Computed values

Q: What does OFR2 give for Al3BN2P2 (space group P-4m2)?
A: The volume per atom is 12.9 Å^3/atom.

Task: estimate the DFT (r2SCAN) result for rhombohedral Na₂AgRhCl₆ (space group R3).
Answer: volume per atom 24.8 Å^3/atom

Task: estimate the GFN1-xTB (tight binding) result for orthorhombic GaO (space group Imm2) (+1% uniaxial strain along [010]).
Answer: volume per atom 16.7 Å^3/atom

Q: What does optPBE-vdW give for trigonal NbWSSe₃ (space group P3m1) (at 8 GPa)?
A: The volume per atom is 19.0 Å^3/atom.

Task: estimate the r2SCAN+rVV10 result for tetragonal Ti₂AuAg₃ (space group P4mm).
Answer: volume per atom 16.7 Å^3/atom

Q: What does DFT (PBEsol) give for V4InAlC2 (space group P-6m2)?
A: The volume per atom is 12.3 Å^3/atom.

Q: What does DFT (PBEsol) give for orthorhombic TiCrSn₂O₈ (space group Immm)?
A: The volume per atom is 11.0 Å^3/atom.

Task: estimate the DFT (PBEsol) result for tetragonal MgAg₂SiTe₄ (space group I4̄2m) (-1% biaxial strain in the (100) plane).
Answer: volume per atom 30.2 Å^3/atom

Task: estimate the SevenNet-l3i5 (machine-learned potential) result for tetragonal MgZrPd₂ (space group P4/mmm).
Answer: volume per atom 17.8 Å^3/atom

Task: estimate the vdW-DF-C09 result for hexagonal RhCu₃ (space group P6̄m2).
Answer: volume per atom 12.2 Å^3/atom

Task: estimate the DFT (PBEsol) result for rhombohedral MgHf₂C (space group R3m).
Answer: volume per atom 17.8 Å^3/atom

Task: estimate the DFT (r2SCAN) result for hexagonal RbCuTe (space group P6₃/mmc).
Answer: volume per atom 31.0 Å^3/atom

Task: estimate the DFT (PBEsol) result for rhombohedral Ga₂Al₂P₃As (space group R3m).
Answer: volume per atom 20.9 Å^3/atom

Q: What does SG4 give for monoclinic Ni₂Pt₂Al (space group C2/m)?
A: The volume per atom is 12.9 Å^3/atom.

Task: estimate the r2SCAN+D3(BJ)-ATM result for hexagonal MgHfAu₂Si₂ (space group P6̄m2).
Answer: volume per atom 17.2 Å^3/atom

Q: What does SCAN+rVV10 give for tetragonal RbKMgH₄ (space group I4mm) (at 5 GPa)?
A: The volume per atom is 13.9 Å^3/atom.